compound; symmetry; method; theoretical band gap [eV]
AsTeS2; P1, no. 1; G0W0 with spin-orbit coupling; 1.79